MnGaP2O8 (C2) was studied in DFT-HSE06, where its enthalpy of formation equals -2.18 eV atom⁻¹.

LaRh2AsP (I4mm) was studied in SevenNet-0 (machine-learned potential) (remark: doubtful: it relaxed to a cell whose proportions differ from the given one's by over 8%), where its enthalpy of formation equals -1.04 eV atom⁻¹.

Within DFT-PBEsol, W4C3 (I4/mmm) is found to have an enthalpy of formation of 0.05 eV atom⁻¹.

Within DFT-HSE06, ordered In0.8Ga0.2As (R3m) (remark: doubtful: it includes the strain energy of another functional's geometry) is found to have an enthalpy of formation of -0.36 eV atom⁻¹.

Au4CuSi (P4/mmm) was studied in PET-OMat-S (machine-learned potential), where its enthalpy of formation equals 0.03 eV atom⁻¹.

Sr2Cu (I4/mcm) was studied in DFT-r2SCAN, where its enthalpy of formation equals 0.06 eV atom⁻¹.

Ti2Ni2InBi (I-42d) was studied in DFT-PBEsol, where its enthalpy of formation equals -0.35 eV atom⁻¹.

Within DFT (LDA), Al2Ge2O7 (C2/m) (remark: doubtful: it includes the strain energy of another functional's geometry) is found to have an enthalpy of formation of -2.53 eV atom⁻¹.

ScSe (scandium monoselenide) (P63mc) was studied in DFT-r2SCAN, where its enthalpy of formation equals -1.40 eV atom⁻¹.

RuPt4 (I4/m) was studied in mBEEF, where its enthalpy of formation equals -0.02 eV atom⁻¹.

Cs4BeBi2 (R-3m) was studied in DFT-HSE06, where its enthalpy of formation equals -0.36 eV atom⁻¹.

Within DFT-r2SCAN, InAl4N2P3 (R3m) is found to have an enthalpy of formation of -0.62 eV atom⁻¹.

Within DFT (LDA), Cu2InAlO4 (C2/m) is found to have an enthalpy of formation of -1.76 eV atom⁻¹.

Within DFT-HSE06, SrCdCu4O6 (Pmm2) is found to have an enthalpy of formation of -0.92 eV atom⁻¹.

TaRuCu2 (I4/mmm) was studied in DFT-PBEsol, where its enthalpy of formation equals -0.10 eV atom⁻¹.

Within DFT-r2SCAN, PdNi2Sn4 (R-3m) is found to have an enthalpy of formation of -0.26 eV atom⁻¹.

BaPbTi2O6 (Pmm2) was studied in DFT-r2SCAN, where its enthalpy of formation equals -3.02 eV atom⁻¹.

Within DFT-HSE06, MgCdSn2Bi4 (I-4) is found to have an enthalpy of formation of -0.01 eV atom⁻¹.

Within DFT-PBEsol, Sr3Bi2 (tristrontium dibismuthide) (P-3m1) is found to have an enthalpy of formation of -0.91 eV atom⁻¹.

Within r²SCAN+rVV10, Hf3S5Te (P3m1) is found to have an enthalpy of formation of -1.72 eV atom⁻¹.

Within revTPSS, oP10-chromium tetraboride (remark: doubtful: it includes the strain energy of another functional's geometry) is found to have an enthalpy of formation of -0.33 eV atom⁻¹.

Within PET-OMat-S (machine-learned potential), ZnSc4C2S (P-6m2) is found to have an enthalpy of formation of -0.87 eV atom⁻¹.

Within BEEF-vdW, Zr3Ti3MnCo2Pd3 (Cmm2) is found to have an enthalpy of formation of -0.43 eV atom⁻¹.

Within DFT-r2SCAN, NiAlGa (Amm2) is found to have an enthalpy of formation of -0.38 eV atom⁻¹.